Simulation summary

TASK run on vacant O site with 2 of the surrounding O atoms replaced by 2 N near the SiO2/InGaZnO4 interface (both amorphous, model 2), 0.5 Å from interface 2 on the amorphous InGaZnO4 side (remark: one site in one model; the glass itself may hold the carrier; involves a charge at which two N have bonded as N2 or its anion; a nearby site is lower; a lower state of another sort isn't counted; the defect moves or rebonds away from this site; includes a wider rearrangement of the stack; an unsure charge correction; the same calculation in HSE06 missed its lab check) finished: +3/0 trap level above the valence band edge of amorphous InGaZnO4 = 0.98 eV